Computed values

HSE12s predicts that InN₂Zr₄ (Cmcm, No. 63) has a near-Fermi-level density of states (DOS, window half-width ≈ 0.4 eV) of 0.319 states/eV per atom.
WC gives sodium at the calcium position (NaCa) in CaGe₂In₂ (P3̄m1, No. 164) (1-in-6 replacement) a near-Fermi-level density of states (DOS, window half-width ≈ 0.4 eV) of 0.165 states/eV per atom.